Computed values

[DD-RSH-CAM] monoclinic zirconia, B_i: nearest-neighbour B–O distance, charge state -3 = 1.53 Å
[r²SCAN] bixbyite In2O3 (Ia-3), B on In's site, on the 24d site with 6 O neighbours at a mean 2.19 Å (remark: this charge state isn't settled): nearest-neighbour B–O distance, charge state +4 = 1.39 Å, boron displacement from the lattice site in the +4 charge state = 1.02 Å